First-principles data

isolated neutral Te–W atom pair, lowest electronic state found, classical scattering, repulsive part of the potential, vs. center-of-mass energy | scalar-relativistic PBE0 (remark: not checked against measurements) | momentum-transfer cross section at 100 eV: 5.76 Å² | momentum-transfer cross section at 300 eV: 3.70 Å² | momentum-transfer cross section at 1000 eV: 2.11 Å² | momentum-transfer cross section at 3000 eV: 1.19 Å²
AsGa, Co_Ga, defect charge -1, spin moment 3 μB, concentration 1·10²⁰ cm⁻³, RTA solution at T = 300 K, neglecting scattering by free electrons and holes | r²SCAN + T-matrix and Boltzmann transport (remark: this method missed its lab check on dopants that give free carriers; the defect's scattering is probably a little low; leaves out scattering by the defect's spin or reorientation; the change in the bonds probably reaches beyond the atoms calculated) | phonon frequency f_50 at 50% of the accumulated κph: 1.7 THz | mean free path below which phonons carry 50% of the heat: 170 nm
4H-CSi (P63mc), B_C, 4H, C(k) site, neutral charge state, 1 unpaired electron, directionally averaged | r²SCAN + T-matrix and Boltzmann transport (remark: this method missed its lab check; leaves out scattering by the defect's spin or reorientation; rough, as it's largely extrapolated to long waves; rough, as its electronic state depends on the k-points; the force constants are rough) | kL (300 K, defect conc. 1e21 cm⁻³): 81.2 W/m·K
reaction Ru(CH2CHCHCH2)(PhEt)(g) + 14/5 N2H4(g) → Ru(s) + 4/5 PhEt(g) + 28/5 HCN(g) + 34/5 H2(g), PhEt: ethylbenzene | CCSD(T) with measured sublimation enthalpies | ΔH_298K for the reaction: 3.02 eV
a-InGaZnO (In:Ga:Zn = 1:1:2), O atom (bonded to 1 In and 3 Zn; 3.71 Å from the defect) at an O vacancy (charge +2; the missing O was bonded to 1 In, 1 Ga and 2 Zn; nearest metals Zn at 1.8 Å, In at 2.3 Å, Zn at 2.5 Å, Zn at 3.0 Å and Ga at 3.1 Å) | r²SCAN (remark: not checked against measurements; a learned potential made the glass; includes a lasting rearrangement of the glass; without the cell's charged background, about 0.2 eV higher per unit of positive charge; with the core hole its sign may differ) | initial-state ΔBE(O 1s) vs. the O mean in the defect-free film: -0.62 eV | initial-state chemical shift of the O 1s XPS binding energy from the same atom's defect-free value: -0.33 eV
bare Mo(110), reaction Mo(C6H6)2 → C12H11Mo* + H* (by C-H scission) at a full inhibitor layer of aniline (bound by aniline → C6H6N* + ½ H2; 2.6 per nm²), 1.54 nm² cell | r²SCAN+rVV10 (remark: an unconfirmed saddle; the inhibitors move aside, over an unknown barrier) | Bader atomic charge of the Mo atom taking part in the reaction, at the transition state: 0.45 e | Bader atomic charge of the C atom taking part in the reaction, at the transition state: -0.29 e | Bader atomic charge of the H atom taking part in the reaction, at the transition state: -0.16 e
P21/c ZrO2 with 3.12% of the cations replaced by Co, charge-balanced by O vacancies at 1.56% site concentration, unstressed, disorder represented by a single Zr31CoO63 quasirandom cell | r²SCAN+rVV10 (remark: not checked against measurements) | shortest axis of the pseudocubic unit cell: 5.135 Å | middle pseudocubic lattice parameter: 5.217 Å | largest pseudocubic lattice parameter: 5.296 Å
low-density a-InGaZnO4 model with ρ = 4.75 g·cm⁻³, Zn atom (bonded to 4 O; 3.07 Å from the defect) at an O vacancy holding two H (charge 0; as two H on metals; the missing O was bonded to 1 In, 1 Ga and 1 Zn; nearest metals Ga at 2.0 Å, Zn at 2.2 Å, In at 2.2 Å, Ga at 3.0 Å and Zn at 3.7 Å) | r²SCAN (remark: such values missed their lab check; a learned potential made the glass) | ⁶⁷Zn NQCC (C_Q): 28.3 MHz | asymmetry ηQ of the quadrupole coupling tensor: 0.39
AuCu3-type In3Sc (Pm-3m), cell and coordinates from the r²SCAN meta-GGA | LAK + Boltzmann transport with a constant mean free path (remark: the same calculation in r2SCAN missed its lab check) | low-field Hall coefficient R0 at T = 295 K: -2.67 ×10⁻¹⁰ m³/C
the reaction HCHO* → CH2* + O* on Co/Si-terminated CoSi(100) | r²SCAN+rVV10//rev-vdW-DF2 (remark: the same calculation in rev-vdW-DF2 missed its lab check; the energy of spin polarization is rev-vdW-DF2's; the slab's lower magnetic state isn't used) | activation energy from the adsorbed reactant: 0.69 eV | transition-state level on the energy profile, with the gas-phase reactant as zero: -1.02 eV
antipolar orthorhombic (Pbca) HfO2 with Zr on 25% of the cation sites, with the dopants filling adjacent cation planes in turn, normal to the polar phase's c axis, stress-free, Hf24Zr8O64 cell | r²SCAN+rVV10 | mean Bader charge on Zr atoms: 2.69 e | mean Bader charge on Hf atoms: 2.73 e | mean Bader charge on O atoms: -1.36 e
P4mm PbTiO3(001) slab between two SrO-terminated SrRuO3(001) electrodes held at the same potential, 17 cation planes thick, ending in TiO2, cubic perovskite SrRuO3 strained to fit the film, abrupt single-domain model, with Hf in place of all the outermost cations at its top interface, polarized toward the top interface | TASK on r²SCAN+rVV10 geometries (remark: the same calculation in HSE06 missed its lab check; sensitive to spin; a band edge is near the Fermi level in r2SCAN+rVV10, so carriers may spill into the film) | conduction-band offset from the electrode Fermi level (P away from the interface): 1.95 eV | electron barrier height for polarization directed toward the interface: 0.30 eV | Schottky barrier for holes ΦBp (P away from the contact): 0.51 eV | depth of the valence-band maximum below the electrode Fermi level (P toward the interface): 2.17 eV
amorphous In-Zn oxide (In:Zn = 1:1), Zn atom (bonded to 4 O; 2.52 Å from the defect) at interstitial H (charge -1; as a hydroxyl; nearest metals Zn at 2.5 Å, In at 2.6 Å, In at 2.7 Å, Zn at 2.8 Å and In at 2.8 Å) | LAK on r²SCAN geometries (remark: such values missed their lab check; a learned potential made the glass; it may ionize in a larger cell; metals trap two of the electrons, and in HSE06 such forms are almost never as stable as charge +1; includes a lasting rearrangement of the glass) | ⁶⁷Zn NQCC (C_Q): -22.5 MHz
CdPd3O4 (Pm-3n), r2SCAN structure | r²SCAN (remark: it has a gap, or nearly one, in some functional, so may be no metal) | specific Sharvin conductance, (001) plane: 0.0718 ×10¹⁵ S/m² | specific Sharvin conductance, (110) plane: 0.0745 ×10¹⁵ S/m² | specific Sharvin conductance, (111) plane: 0.0754 ×10¹⁵ S/m²
bare Cu(111), pentanenitrile adsorbed, 0.88 nm² cell | rev-vdW-DF2//r²SCAN+rVV10 (remark: this method missed its lab check on desorption) | ΔE_ads for the molecularly adsorbed state (negative = stable): -0.71 eV
gas-phase dissociation BH(NMe2)⁺ → BH + NMe2⁺ | ωB97M-V//ωB97X-D3(BJ) (remark: not checked against measurements; a ground state's spin is unsure; the ion is taken intact, though it has a lower isomer) | ΔE of dissociation at 0 K: 7.15 eV